Simulation summary

the gas-phase protolysis MoF6 + HCOOH → Mo(HCOO)F5 + HF was studied in PW6B95-D3(BJ)//ωB97X-D3(BJ) (ωB97X-V for some structures) (remark: the same calculation in ωB97M-V missed its lab check on activation energies), where its activation enthalpy at 298 K relative to the separated reactants on the singlet surface equals 38.9 kJ mol⁻¹. Within rev-vdW-DF2 on r2SCAN+rVV10 geometries, one HCl molecule in hydrogenated amorphous silicon carbide (a-SiC:H, 42 at.% H, Si40C44H60 cell) (at the migration bottleneck of one glass model, centred 1.48 Å from the nearest atom before gas insertion, tightest contact 0.96 Å from guest H to host H) (remark: not checked against measurements; the glass is a bond-switching model; for the intact gas, which may also react with the glass; the gas reacts beyond the saddle) is found to have an activation energy for permeation, from the gas phase to the top of the easiest path through the glass of 2.45 eV and a diffusion barrier (highest point on the lowest-barrier path through the glass, relative to the lowest-energy site) of 2.11 eV. Within LDA, TiO2 (rutile phase, 8-f.u. supercell, 1 Ti replaced with Zr) (fully strained epitaxial (101) film on RuO2, P1 phase, ideal rutile axes, monodomain, T = 0 K, fixed strain) (remark: the same calculation in r2SCAN+rVV10 missed its lab check; functionals disagree on whether it's polar; for one orientation of the dopants; the cell is polar, so this may be a frozen ferroelectric's response; r2SCAN+rVV10 missed a lab check of how strain shifts anatase's soft mode; undoped rutile TiO2 comes out much too soft) is found to have an out-of-plane induced polarization at 1 MV/cm (softer sense) of 22.86 μC cm⁻² and a dielectric energy storage density under 1 MV/cm perpendicular to the film for the softer field sign of 7.17 J/cm³. Within ωB97M(2)//PBE0-D3(BJ), the gas-phase reaction AlMe2(OCH2CF3) → AlMe2 + OCH2CF3 (remark: not checked against measurements) is found to have a ΔH_diss(298 K) of the bond of 509.1 kJ mol⁻¹. Within r2SCAN, a Ga atom (bonded to 4 O; 3.33 Å from the defect) at an O vacancy holding one H (charge +1; as H on metal; the missing O was bonded to 1 In, 1 Ga and 1 Zn; nearest metals In at 2.1 Å, Zn at 2.4 Å, Ga at 3.3 Å, In at 3.5 Å and Zn at 3.7 Å) in amorphous InGaZnO4 with a low mass density of 5.24 g cm⁻³ (remark: not checked against measurements; a learned potential made the glass; includes a lasting rearrangement of the glass; without the cell's charged background, about 0.2 eV higher per unit of positive charge; with the core hole its sign may differ) is found to have an initial-state Ga 1s core-level binding energy shift relative to the Ga average in the defect-free film of 0.63 eV and an initial-state contribution to the Ga 1s binding energy shift, referenced to the same atom with no defect present of 0.34 eV. Butanethiol adsorbed on clean Co(0001) (surface cell area 0.84 nm²) was studied in transition-state theory on rev-vdW-DF2//r2SCAN+rVV10 (remark: this method missed its lab check on desorption), where its Arrhenius activation energy of molecular desorption at 250 °C equals 1.32 eV, its lg(k_des/s⁻¹), molecular desorption, T = 150 °C equals 2.2, its lg(k_des/s⁻¹), molecular desorption, T = 250 °C equals 5.2, its lg(k_des/s⁻¹), molecular desorption, T = 350 °C equals 7.3 and its lg(k_des/s⁻¹), molecular desorption, T = 450 °C equals 8.7. Interstitial H in zinc-blende GaAs (F-43m) (charge -1, no free-carrier scattering) was studied in r2SCAN + T-matrix and Boltzmann transport (remark: this method missed its lab check on dopants that give free carriers; the defect's scattering is probably a little low), where its 300 K lattice thermal conductivity at a defect density of 1E17 cm-3 equals 42.5 W/m·K, its κ_lat(300 K) at a defect concentration of 1×10¹⁸ cm⁻³ equals 41.9 W/m·K, its phononic thermal conductivity at 300 K with 1 × 10¹⁹ defects per cubic centimetre equals 37.5 W/m·K, its lattice contribution to the thermal conductivity at 300 K with 1 × 10²⁰ defects per cm³ equals 23.7 W/m·K and its κL at 300 K with 1 × 10²¹ defects/cm³ equals 9.99 W/m·K. a peroxide-type STH defect (q = +2) in a-InGaZnO (In/Ga/Zn = 2/1/2) (on atoms at most a few Å from an O site at the VB maximum, starting bond distances to Zn/In/In = 1.98/2.13/2.14 Å, EC − EF = 0, ref. perfect film) was studied in DD-PBE0 (remark: a learned potential made the glass; not checked against measurements, and a related check on crystals missed; one site in one model), where its defect formation energy E^f[X^q] for q = +2 equals 2.91 eV.